Calculations on orthorhombic RhFe2 in Cmmm, #65 with r2SCAN yield a Fe–Fe nearest-neighbor distance of 2.50 Å and a distance between the nearest iron and rhodium atoms of 2.56 Å.

Calculations on orthorhombic IrCo5 in Cmmm, #65 with r2SCAN yield a λ at the reflectance dip of 460 nm and a reflectivity at the bottom of the spectral dip of 58 %.

With r2SCAN, we obtain for MgNiAl3 in Pnma an imaginary part of the interband dielectric function at 0.5 eV of 103, an imaginary part of the interband dielectric function at 0.75 eV of 88, an imaginary part of the interband dielectric function at 1 eV of 62, an imaginary part of the interband dielectric function at 1.25 eV of 42, an imaginary part of the interband dielectric function at 1.5 eV of 35 and an imaginary part of the interband dielectric function at 2 eV of 28.

With r2SCAN, we obtain for antiperovskite InTb3N an average Bader charge of Tb of 1.37 e, an average Bader charge of In of -2.12 e and an average Bader charge of N of -1.97 e.

Calculations on monoclinic ZnRh2Ba3 in P2_1/c, #14 with r2SCAN yield a main component Vzz of the EFG tensor at Zn of -10.4 ×10²¹ V/m², an asymmetry parameter η of the Zn EFG tensor of 0.09, a Zn quadrupolar coupling constant CQ (absolute value) of 30.6 MHz and a max. NQR freq. (Zn) of 9.17 MHz.

Calculations on MgAg7Zn2Sb2 in Cmmm with r2SCAN yield a g(EF) of 0.28 per eV per atom.

With r2SCAN+U, we obtain for Bi2CuVO7 in P-1 a mean Bi Bader volume of 17.5 Å3, a mean Cu Bader volume of 9.6 Å3, a mean V Bader volume of 7.6 Å3 and a mean O Bader volume of 14.0 Å3.

With r2SCAN, we obtain for trigonal Cu2SmLiP2 in P-3m1, #164 (remark: metallic, and in good metals electrons carry most of the heat) an electronic thermal conductivity from the Wiedemann–Franz law at 300 K of 22 W/(m·K), a ratio of bulk modulus to shear modulus of 1.57, a longitudinal sound velocity vL of 5.36 km/s, a shear-wave speed cs of 3.15 km/s, an average elastic wave velocity vm of 3.49 km/s, a θD of 418 K and a minimum phonon thermal conductivity of 1.1 W/(m·K).

With r2SCAN+rVV10, we obtain for RbTl5Br6 in C2/m a hole effective mass mh* at 3° to the [10−1] axis of 0.60 m0, a hole effective mass mh* at 3° to the [101] axis of 0.71 m0 and a mh* (∥ b) of 1.3 m0.

Calculations on AgMo6Se6 in C2/m with r2SCAN+rVV10 yield an unscreened Drude plasma frequency ħω_p of 1.48 eV, a lowest principal unscreened plasma frequency of 0.45 eV, a lowest bulk plasmon energy of 20.56 eV, a solar absorptance of an opaque sample of 60 %, a T_lum (film thickness 10 nm) of 27 % and a hyperbolic window width of 0.15 eV.

Calculations on triclinic Bi2O7Se in P1, #1 with r2SCAN yield a volume per atom of 14.6 Å^3/atom.

With r2SCAN, we obtain for trigonal Al2ZnAu2Ca in P-3m1, #164 an imaginary part of the interband dielectric function at 3 eV of 13 and an imaginary part of the interband dielectric function at 5 eV of 4.1.

Calculations on monoclinic PaPdPbSe3 in P2_1/m, #11 with r2SCAN+rVV10 yield a formation energy from the elements of -1.00 eV per atom.

With r2SCAN+rVV10, we obtain for orthorhombic CuS2F in C222_1, #20 a main component Vzz of the EFG tensor at Cu of -1.05 ×10²¹ V/m², an asymmetry parameter η of the Cu EFG tensor of 0.53, a Cu quadrupolar coupling constant CQ (absolute value) of 5.57 MHz, a max. NQR freq. (Cu) of 2.92 MHz, a main component Vzz of the EFG tensor at S of 11.6 ×10²¹ V/m² and an asymmetry parameter η of the S EFG tensor of 0.42.

With r2SCAN, we obtain for orthorhombic Zn5TiZr6 in Cmmm, #65 a partial DOS of Zr 4d states at EF per eV and Zr atom of 0.81, a partial DOS of Ti 3d states at EF per eV and Ti atom of 0.40 and a partial DOS of Zn 3d states at EF per eV and Zn atom of 0.011.

Calculations on hexagonal AuPd2Mg3Y3 in P-62m, #189 with r2SCAN yield an average Bader charge of Y of 1.60 e, an average Bader charge of Mg of 1.36 e, an average Bader charge of Pd of -2.76 e and an average Bader charge of Au of -3.34 e.

With r2SCAN, we obtain for C14 Os2Sm a g(EF) of 0.98 per eV per atom.

With r2SCAN, we obtain for Cu2MgTiSe4 in I-42m a main component Vzz of the EFG tensor at Cu of -0.59 ×10²¹ V/m², an asymmetry parameter η of the Cu EFG tensor of 0.00, a Cu quadrupolar coupling constant CQ (absolute value) of 3.15 MHz, a max. NQR freq. (Cu) of 1.57 MHz, a main component Vzz of the EFG tensor at Mg of 0.40 ×10²¹ V/m² and an asymmetry parameter η of the Mg EFG tensor of 0.00.

With HSE06, we obtain for triclinic Bi2LiCl7 in P-1, #2 a computed E_gap of 4.13 eV.

With r2SCAN+rVV10, we obtain for cubic MgCs6Cl8 in Fm-3m, #225 an average electron effective mass of 0.58 m0.

Calculations on hexagonal SnHf3 in P6_3/mmc, #194 with r2SCAN yield an intraband plasma frequency of 3.22 eV, an rms electron group velocity at EF of 3.49 ×10⁵ m/s, a bulk resistivity × electron mean free path of 17.6 ×10⁻¹⁶ Ω m², a smallest intraband plasma frequency of 2.90 eV, a maximum plasma energy ħω_p of 3.76 eV and a ρ0λ along the best axis of 12.7 ×10⁻¹⁶ Ω m².

Calculations on monoclinic TlRbSiS3 in C2/m, #12 with r2SCAN+rVV10 yield a valence-band separation Ev1 − Ev2 of 0.19 eV.

Calculations on tetragonal Mn2CaO4 in I4_1/a, #88 with r2SCAN+U shifted to the HSE06 gap yield a n(E ⊥ c) at 589 nm of 2.04 and a nc(589 nm) of 2.20. In experiments on Mn2CaO4 (marokite, Pbcm), the refractive index is 2.07 (at 589 nm, least principal value) and the refractive index is 2.1 (single crystal, at 589 nm, least principal value, approximate value).

Calculations on rhombohedral Sn2InPd4Ca in R-3m, #166 with r2SCAN yield an intraband plasma frequency of 5.94 eV, an rms electron group velocity at EF of 8.76 ×10⁵ m/s, a bulk resistivity × electron mean free path of 12.3 ×10⁻¹⁶ Ω m², a smallest intraband plasma frequency of 5.20 eV, a maximum plasma energy ħω_p of 6.27 eV and a ρ0λ along the best axis of 11.0 ×10⁻¹⁶ Ω m².

With r2SCAN, we obtain for NaNiH3 in Pm-3m an average electron effective mass of 0.82 m0.

Calculations on hexagonal Hg2Yb in P6/mmm, #191 with r2SCAN yield a real part of the dielectric function at 633 nm of -14 and an imaginary dielectric function ε2(633 nm) of 17.

Calculations on BaNi2Zn3 in Cmcm with r2SCAN yield a shear modulus of elasticity of 25.4 GPa, a Young's modulus of elasticity of 68.7 GPa, a Poisson ratio of 0.35, a ρ_calc of 7.06 g/cc, an incompressibility K of 76.7 GPa and a universal anisotropy index (5G_V/GR + KV/KR − 6) of 2.2.

Calculations on cubic InPd6NaO8 in Pm-3, #200 with r2SCAN yield a g(EF) of 0.15 per eV per atom.

With r2SCAN shifted to the HSE06 gap, we obtain for trigonal AgRhRb2H6 in P-3m1, #164 a n(E ⊥ c) at 589 nm of 1.86 and a nc(589 nm) of 2.21.

Calculations on CaNi2(P2O7)2 in P1 with r2SCAN+U yield a ratio of bulk modulus to shear modulus of 1.79, a longitudinal sound velocity vL of 5.93 km/s, a shear-wave speed cs of 3.35 km/s, an average elastic wave velocity vm of 3.73 km/s, a θD of 488 K and a minimum phonon thermal conductivity of 1.4 W/(m·K).

Calculations on La2Ni3Ga6 in P-62m with r2SCAN yield a mean La Bader volume of 21.6 Å3, a mean Ni Bader volume of 16.9 Å3 and a mean Ga Bader volume of 17.9 Å3.

With r2SCAN+rVV10, we obtain for C20H18N2O2S2 in P-1 a convex hull distance ΔE_hull of 196 meV atom⁻¹, an atomization energy per atom of 5.04 eV per atom and a ρ_calc of 1.56 g/cc.